{"compound": "1T-VSe2", "space_group": "P-3m1", "method": "r2SCAN+D3(BJ)", "a-axis lattice constant [angstrom]": 3.401, "unit-cell edge length c [angstrom]": 6.081, "density [g/cm^3]": 5.694, "mean NN distance [angstrom]": 2.489, "shortest center-to-vertex distance in the V coordination polyhedron [angstrom]": 2.489, "longest V bond length in the first coordination shell [angstrom]": 2.489, "expt.": "a = 3.35, c = 6.1 Å (1T)"}